DFT results

Calculations on a Cr(Ru) center in RuAl (Pm-3m) with optB86b-vdW on r2SCAN geometries (remark: not checked against measurements) yield a solution energy of Cr relative to bulk Cr and bulk Ru of 1.03 eV.
With r²SCAN, we obtain for ZrAl3 (I4/mmm) (D0_23, relaxed tension along [100]) a transverse strain along [010] at 1% tensile strain of -0.3 %, a transverse strain along [010] at 2.5% tensile strain of -0.6 %, a transverse strain along [010] at 5% tensile strain of -1.2 %, a transverse strain along [010] at 7.5% tensile strain of -1.8 % and a transverse strain along [010] at 10% tensile strain of -2.3 %.
Calculations on a Si atom (bonded to 3 O at 1.74 to 1.93 Å; 3.2 Å from the defect's centre; 1.1 Å into the amorphous SiO2 from the interface) at an O vacancy with 2 La in place of Hf and Zr beside it (charge -2; 0.8 Å into the orthorhombic Hf0.5Zr0.5O2 from the interface) in a stack of amorphous SiO2 with an orthorhombic Hf0.5Zr0.5O2(100) overlayer with r2SCAN ΔSCF on HSE06 geometries (remark: atoms' shifts narrowly missed their lab check; one small model of the interface; the alloy is an ordered stand-in; the frozen core made Si's shifts 12% too large in test molecules) yield a Si 2p binding energy shift relative to the average inside the defect-free amorphous SiO2 of -2.50 eV.
With HISS, we obtain for the Ga(Zn)–O(i) pair in InGaZnO4 (P2/m) (cation-ordered structure, total magnetic moment 0 μB for q = +1 and 1 μB for q = 0, metastable configuration at q = +1) (remark: a lower electronic state was found; one charge is never the lowest (negative U); the pair isn't bound at some charges; one vibration describes it poorly; such values missed their lab check) a dimensionless Huang–Rhys coupling constant S for the defect relaxing in charge state +1 from its charge 0 geometry of 92, an effective vibrational energy ħΩ of the charge +1 state along the +1/0 configuration coordinate of 36 meV and an effective vibrational energy ħΩ of the charge 0 state along the +1/0 configuration coordinate of 33 meV.